When interstitial Cl (Cl_i) diffusion in zinc-blende boron monoarsenide (singly positive) is calculated with RPA+ on HSE06's orbitals (remark: this method missed its lab check), the three-dimensional diffusion barrier is 1.65 eV. When interstitial S (S_i) diffusion in monoclinic hafnium(IV) oxide (P21/c) (doubly positive) is calculated with DFT (r2SCAN), the migration energy in the (1 0 0) plane is 2.49 eV and the upper bound on the 3D migration barrier is 3.15 eV. We ran hybrid DFT (HSE06) on interstitial Br (Br_i) diffusion in zinc-blende ZnSe (F-43m) (singly positive) and found that its three-dimensional migration energy is 0.68 eV. We ran RPA+ on HSE06's orbitals on Na migration by the interstitial mechanism in BN (hexagonal, charge +1) (remark: this method missed its lab check) and found that its diffusion barrier in the (0 0 1) plane is 0.32 eV.